Simulation summary

CHCHO* dissociation to C$_{2}$H$_{2}$* + O* at the (10$\bar{1}$5) surface of ruthenium | rev-vdW-DF2 (remark: this method missed its lab check) | activation barrier from the adsorbed reactant: 0.60 eV
elementary step chain-C6* → CCCC* + C2* over Mo(321), chain-C6: a chain of bare carbon atoms | r2SCAN+rVV10//rev-vdW-DF2 (remark: the same calculation in rev-vdW-DF2 missed its lab check; further bonds break past the saddle) | activation barrier from the adsorbed reactant: 0.46 eV